First-principles data

bare a-Al2O3, etch step *AlF2 + HF(g) → *AlF2-F + H (on 1 O), where F is shared with Al (HF splitting its H-F bond; once the site has reacted with 2 HF), at a site with one Al that starts bonded to F at 1.67, F at 1.75, O at 1.87, O at 1.89 and O at 1.94 Å, 1.11 nm² cell; RPBE//r2SCAN+rVV10 (remark: not checked against measurements; one patch of a glass that a learned potential made; other bonds change too); energy of the same dissociation (from the separated reactants to its lowest product found, which may be bonded otherwise than in the equation): -1.52 eV
bare IrO2(110), etch step Cl2(g) → 2 Cl (each on 1 Ir) (Cl2 breaking its Cl-Cl bond), 1.20 nm² cell; RPBE//r2SCAN+rVV10 (remark: not checked against measurements; a structure isn't fully relaxed); energy of the same dissociation (from the separated reactants to its lowest product found, which may be bonded otherwise than in the equation): -3.11 eV
fluorinated wurtzite ZnO(0001) at a bridging F density of 5.6 per square nanometre, etch step *ZnF + HF(g) → *ZnF-F + H (on 1 O), where F is shared with Zn and Zn (HF splitting its H-F bond), at a site with one Zn that starts bonded to O at 1.93, O at 1.93, O at 1.94 and F at 2.07 Å, 1.08 nm² cell; r2SCAN+rVV10 (remark: not checked against measurements; other bonds change too; the polar slab has an unscreened field); energy of the same dissociation (from the separated reactants to its lowest product found, which may be bonded otherwise than in the equation): -1.01 eV